2H-MoS2 (P63/mmc) with N on 2.08% of the S sites (7.7×10²⁰ cm⁻³), bulk layered crystal, periodic array of neutral dopants, at the undoped r2SCAN+rVV10 lattice, no spin-orbit coupling
functional: LAK on r2SCAN+rVV10 geometries
remark: not checked against measurements
K electron valley energy relative to the conduction band bottom in the undoped host: 0.040 eV
variation with doping of E_c,K − E_CBM: -0.087 eV